Simulation summary

- Al(CH3)2Cl adsorbed on Al/Rh-terminated RhAl(110) precovered with 7.9 CH3 per nm², 1.01 nm² cell: optB88-vdW//rev-vdW-DF2 (remark: the same calculation in rev-vdW-DF2 missed its lab check on clean surfaces; it binds differently on the clean surface) change in adsorbate binding energy from the clean surface (positive = weakened, negative = strengthened) 0.86 eV
- Si0.5Ge0.5(100), with OH on each dimer's Si and H on its Ge, on alternate sides of the row, C atom (in C2H5Zn; bonded to 3 H and C) of the adsorbed product of the step O-H* + ZnEt2 → O-ZnEt* + C2H6, coverage 0.82 per nm²: HSE06 ΔSCF on r²SCAN+rVV10 geometries (remark: not checked against measurements; one random arrangement of the alloy; the product may have lower forms) ΔBE(C 1s) relative to the C bonded to 3 H and C in gaseous diethylzinc -0.64 eV
- ionizing electron–BCl₂(NiPr₂) collision in the gas phase that yields the BCl₂ cation, a neutral NiPr₂ fragment and 2 free electrons: r²SCAN-D4//ωB97X-D3(BJ) (remark: not checked against measurements) reaction threshold energy from thermochemistry at 0 K 12.26 eV
- I(ads) on IrAl(110) with Al/Ir termination and 7.8 Cl(ads) per nm² already present, lateral cell area: 1.02 nm²: RPBE//rev-vdW-DF2 (remark: the same calculation in rev-vdW-DF2 missed its lab check on clean surfaces; the layer rearranges into a higher form than its reference, and a lower one may exist) E_ads (negative if bound) -0.49 eV, change in adsorbate binding energy from the clean surface (positive = weakened, negative = strengthened) 1.84 eV
- Si-doped InSb (F-43m, 9.0×10²⁰ cm⁻³, 6.25% of Sb sites substituted), regular array of uncharged dopant atoms, r2SCAN+rVV10-optimized cell of the undoped host, spin-orbit effects omitted: TASK on r²SCAN geometries (remark: not checked against measurements) E_V − E_F (undoped host with the same number of holes in jellium) 0.322 eV
- c-diindium trioxide, complex of C incorporated on the O sublattice and W incorporated on the In sublattice, q = +3, 6-fold coordinated In site, host In–O bond lengths 2.13–2.23 Å: r2SCAN (remark: such values missed their lab check) O 1s XPS binding energy shift from the pristine host (initial-state approximation, one atom 3.8 Å away from the defect center) 0.81 eV, O 1s XPS binding energy shift from the pristine host (initial-state approximation, one atom 3.9 Å away from the defect center) 0.75 eV
- monoclinic zirconium(IV) oxide (P2₁/c), complex of F incorporated on the O sublattice and Sc incorporated on the Zr sublattice, charge +1, spin 1/2, on the O site with 3 Zr at a mean 2.09 Å, about C1 symmetry, nucleus: O with 3 Zr at 2.06 to 2.15 Å, 2.72 Å from the atom with the most spin: r²SCAN on HSE06 geometries ¹⁷O quadrupole coupling constant 1.00 MHz, site spin magnetisation (Voronoi-cell integration) 0.063 electrons
- reaction iPr-amd* → CH3CH(CH3)NC(CH3)NC(CH3)CH3* + H* on Al-terminated NiAl(100), iPr-amd: N,N'-diisopropylacetamidinate: harmonic transition-state theory on r²SCAN+rVV10//rev-vdW-DF2 (remark: the same calculation in rev-vdW-DF2 missed its lab check on barriers) log10 of the forward rate constant in s⁻¹ at 200 °C 6.7, log10 of the forward rate constant in s⁻¹ at 300 °C 7.6, log10 of the forward rate constant in s⁻¹ at 400 °C 8.2, log₁₀(k_−1/s⁻¹), reverse step, per site with θ = 1 for each reacting adsorbate, T = 300 °C 5.4
- amorphous mixed oxide of indium, gallium and zinc in the atomic proportions 4:2:3, In atom (bonded to 5 O; 2.51 Å from the defect) at an O vacancy holding two H (charge 0; as two H on metals; the missing O was bonded to 1 In, 1 Ga and 2 Zn; nearest metals Ga at 1.6 Å, Zn at 1.9 Å, In at 2.5 Å, Zn at 2.7 Å and Zn at 3.4 Å): LAK on r²SCAN geometries (remark: such values missed their lab check, which had only other elements; a learned potential made the glass) nuclear quadrupole interaction constant C_Q(¹¹⁵In) -159 MHz
- zinc blende AlN co-doped with 4.17% Li and 8.33% Hf on the cation sites, fully relaxed Al₄₂Hf₄Li₂N₄₈ supercell, one special quasi-random structure: r²SCAN+rVV10 (remark: not checked against measurements) energy relative to the wurtzite phase 89.0 meV per formula unit
- reaction Ni(acac)2* → Ni(CH3C(O)CHC(CH2)O)(acac)* + H* on Ni/Si-terminated NiSi(111) precovered with 5.2 Cl per nm², 1.54 nm² cell, acac: acetylacetonate: rev-vdW-DF2 (remark: this method missed its lab check on clean surfaces' barriers; the layer rearranges into a higher form than its reference, and a lower one may exist; the search may have missed a lower arrangement of the layer; any barrier to entering the layer is left out) apparent activation energy relative to the gas-phase reactant 0.06 eV
- clean Cu₂O(111) surface, C atom (in C8H21N2Si; bonded to 2 H, N and C; one of 4 alike) of reacted SiH2(NEt2)2 (split into C8H21N2Si (on Cu and O) and H (on Cu)), 0.81 nm⁻² coverage: r²SCAN on r²SCAN+rVV10 geometries (remark: another termination may be more stable; the surface is metastable, as it has a lower form; includes a rearrangement of the slab; other products may be lower) ground-state q_Bader(C) 0.39 e, Q_Bader of C (final state, incl. core-hole charge) -0.72 e, increase in the adsorbate's Bader electron population with the core hole (an overestimate of the charge transfer) 0.18, range of initial-state C 1s core-level shifts among like atoms (max − min) 0.38 eV
- rutile SnO2 (P42/mnm), La on Sn's site, charge -1, no free-carrier scattering, 1e20 defects/cm³, averaged over directions: r²SCAN + T-matrix and Boltzmann transport (remark: this method missed its lab check on dopants that give free carriers; the defect's scattering is probably a little low) κ_lat at 300 K with boundary scattering (L = 20 nm) 9.58 W/m-K, κ_lat at 300 K with boundary scattering (L = 100 nm) 16.3 W/m-K, κ_lat at 300 K with boundary scattering (L = 1000 nm) 23.9 W/m-K
- amorphous In-Ga-Zn oxide (In:Ga:Zn = 1:3:6), In atom (neighbours O at 2.06, 2.07, 2.15, 2.17 and 2.62 Å; nearest metal Ga at 2.93 Å; 2.51 Å from the defect) at an O vacancy (charge +2; the missing O was bonded to 1 In, 1 Ga and 2 Zn; nearest metals Ga at 2.2 Å, Zn at 2.2 Å, Zn at 2.3 Å, In at 2.5 Å and Zn at 2.9 Å): LAK ΔSCF on r²SCAN geometries (remark: not checked against measurements; a learned potential made the glass; without the cell's charged background, about 0.2 eV higher per unit of positive charge) In 3d core-level binding energy shift relative to the In average in the defect-free film 0.69 eV
- Re(0001)/w-Zn₀.₆₇Mg₀.₃₃O(0001)/Re(0001) junction in short circuit, 8 cation layers thick, ordered alloy with zigzag minority-cation chains, hcp Re strained to match the film, single domain: LDA on r²SCAN+rVV10 geometries (remark: not checked against measurements; an interface reacted; a band edge is near the Fermi level in r2SCAN+rVV10, so carriers may spill into the film) internal electric field along the film normal (positive along the polarization) 4.2 MV/cm
- surface reaction CHOH_ads → CH_ads + OH_ads at the Al/Ru-terminated (110) surface of RuAl: r²SCAN+rVV10//rev-vdW-DF2 (remark: the same calculation in rev-vdW-DF2 missed its lab check; the slab's lower magnetic state isn't used) forward barrier E_a,fwd, referenced to the adsorbed reactant 0.03 eV
- the aqueous conversion of [Sn(C3H2O4)(OH)3(H2O)]⁻ (distorted octahedral, singlet, ligand bound by 2 carboxyl O) to [Sn(C3H2O4)(OH)3]⁻ (trigonal bipyramidal, singlet, ligand bound by 2 carboxyl O), balanced by liquid water; ligand, in any protonation state: malonate: PBE0-D3(BJ)/SMD//B3LYP-D4 with no outer waters (remark: not checked against measurements) standard Gibbs free energy change at 25 °C 9.8 kJ mol⁻¹
- O2 adsorbed on Ge(111), with one Cl on each top Ge atom, coverage 0.80 per nm², intact: r²SCAN+rVV10 (remark: not checked against measurements) adsorption energy E_ads (negative = exothermic) -0.09 eV
- NH* dissociation into H* and N* on Rh(211) with 9.4 preadsorbed NH per nm², lateral cell area: 1.07 nm²: optB88-vdW//rev-vdW-DF2 (remark: not checked against measurements; the layer rearranges into a higher form than its reference, and a lower one may exist) reaction energy at infinite separation of the adsorbed species 0.28 eV
- amorphous In-Zn mixed oxide with a molar In-to-Zn ratio of 1:3, In atom (neighbours O at 2.06, 2.08, 2.10, 2.18 and 2.30 Å; nearest metal Zn at 3.04 Å), defect-free, melt-quenched sample 5: HSE06 ΔSCF on r²SCAN geometries (remark: not checked against measurements; a learned potential made the glass) In 3d core-level binding energy shift relative to the In average in the defect-free film 0.01 eV
- bare Mo(110), band of the skeletal bend at N bonded to two C and two Mo (mixed with the rock of CH3 bonded to N; symmetric Mo-N stretch of N bonded to two C and two Mo; one mode per cell) at the reacting site before the step NMe2* → NMe* + CH3* (earlier: NMe2 is adsorbed alone), 1.1 nm² cell: PBEsol (remark: not checked against measurements) infrared intensity I_⊥ (per cell, field perpendicular to the surface plane) 0.0 km/mol
- SiH2(NEt2)2 adsorbed on bare hexagonal La2O3(0001), coverage 0.62 per nm², intact: HSE06-D3//r²SCAN+rVV10 (remark: not checked against measurements) adsorption energy E_ads (negative = exothermic) -2.48 eV
- baddeleyite-type hafnium(IV) oxide, complex of Ti incorporated on the Hf sublattice and an interstitial N atom, spin state with total moment 1 μB for defect charge -2 and 0 μB for defect charge -3, metastable form of the defect at charge -2: r²SCAN + one-dimensional multiphonon theory with HSE06 coupling (remark: one charge is never the lowest (negative U); the same atoms are lower as another defect; such values missed their lab check badly, and real capture can be far faster) σ_n(T = 300 K) for direct multiphonon capture of an electron at a defect of charge -2 7.3e-22 cm²
- clean Pd(111), C atom (in C2H6Al; bonded to 3 H and Al, and to Pd of the surface) of the adsorbed product of the step AlMe3 → AlMe2* + Me*, 0.95 nm⁻² coverage: r²SCAN+rVV10 (remark: the product may have lower forms) smallest bonded C–H distance 1.09 Å, longest C-H bond distance 1.10 Å, bond distance R(C–Al) 2.33 Å, bond length between adsorbate C and surface Pd 2.13 Å, height h above the top non-H atom of the adsorbate-free slab 2.3 Å
- Mn-doped ZnO (P63mc, 2.78% of Zn sites substituted, 1.2×10²¹ cm⁻³), neutral dopants in a periodic supercell, lattice constants fixed at the undoped r2SCAN values, 3m site symmetry: r2SCAN (remark: not checked against measurements) average distance from Mn to its nearest neighbors 2.034 Å, smallest first-neighbour distance around manganese 2.031 Å, maximum Mn–ligand bond length 2.041 Å, displacement of the Mn atom from its ideal lattice site 0.00 Å, supercell magnetic moment per dopant atom 5 μB, mean bond distance between the atom to be replaced and its first neighbours in the perfect host crystal 1.973 Å
- gaseous Ni(OH)(dmap)⁺, cation of: (1-dimethylamino-2-propoxo)(hydroxo)nickel: ωB97M-V//ωB97X-D3(BJ) lowest-energy spin multiplicity 2
- amorphous hydrogenated silicon carbide (a-SiC:H) containing 42 at.% hydrogen (Si₄₀C₄₄H₆₀ model), reaction Si-C + HCl → Si-Cl + H-C of one molecule with one Si-C bond, one 1.92 Å bond picked as representative, attacked Si with 4 C and leaving C with 2 H + 2 Si at 103°/109°/120° to the bond, molecule alongside, before reacting: r²SCAN+rVV10 (remark: the glass is a bond-switching model) distance between the attacked Si and the leaving C 1.96 Å, Si–Cl distance (attacked atom to the molecule's Cl) 3.51 Å, distance between the Cl of the molecule and the transferred H 1.30 Å, separation between the departing carbon and the hydrogen being transferred 1.88 Å
- oxygen vacancy near the SiO₂/GaN(1-100) interface, 5.4 Å from interface 1 in a-SiO₂, coordinated by 2 Si: HSE06 (remark: one site in one model; a metastable level; this method missed its lab check; includes rebonding) configuration-coordinate difference ΔQ between the +2 and +1 charge states 8.4 amu^½ Å
- amorphous HfO₂ on an amorphous In₃GaZn₂O₈ substrate, In atom (bonded to 5 O at 2.11 to 2.25 Å; 2.4 Å from the defect's centre; 0.1 Å into the amorphous In3GaZn2O8 from the interface) at an O vacancy (charge +2; 0.7 Å into the amorphous In3GaZn2O8 from the interface) in a stack: r²SCAN ΔSCF on HSE06 geometries (remark: atoms' shifts narrowly missed their lab check; one small model of the interface; not converged with the cell's size) In 3d CLS vs. the same atom with the defect absent 0.62 eV
- (101) surface of α-cristobalite SiO₂ with 4.9 Q³ silanols/nm², band of the bend of OH bonded to Si (mixed with the Si-O stretch of OH bonded to Si; motion of the slab's own bonds; one mode per cell) at the reacting site before the step O-H* + Hf(MeCp)2Me(OMe) → O-Hf(MeCp)2(OMe)* + CH4, A_cell = 1.6 nm²: rev-vdW-DF2 (remark: such values missed their lab check in r2SCAN+rVV10) harmonic normal-mode frequency 976 1/cm
- dissociation of adsorbed Ir(CH₂CHCH₂)₃ into adsorbed Ir(CH₂CHCH₂)₂(CH₂CCH₂) and H on NH-precovered Ir(211) (7.7 NH per nm²), lateral cell area: 1.82 nm²: harmonic transition-state theory on r²SCAN+rVV10//rev-vdW-DF2 (remark: the same calculation in rev-vdW-DF2 missed its lab check on clean surfaces' barriers; may be too fast, as any rise to the separated fragments isn't counted) log10 of the forward rate constant in s⁻¹ at 200 °C 6.1, log10 of the forward rate constant in s⁻¹ at 300 °C 7.2, log10 of the forward rate constant in s⁻¹ at 400 °C 8.1, log10(s_r) at 300 °C, with s_r the reactive sticking coefficient without blocking by the layer 0.0
- amorphous In-Ga-Zn oxide (In:Ga:Zn = 1:2:1), O atom (bonded to 1 In and 2 Ga; to 2 In and 2 Ga without the defect; 3.38 Å from the defect) at an O vacancy holding one H (charge +1; as H on metal; the missing O was bonded to 1 In and 2 Ga; nearest metals Ga at 1.8 Å, Ga at 2.2 Å, In at 3.3 Å, In at 3.4 Å and Ga at 3.5 Å): HSE06 on r²SCAN geometries (remark: such values missed their lab check; a learned potential made the glass) C_Q (e²qQ/h) of ¹⁷O 4.98 MHz